crystal; symmetry; system; theory; calculated band gap [eV]
RuIrO4; I4_1md; (110) face, film thickness 8.9 Å; HSE; 0.00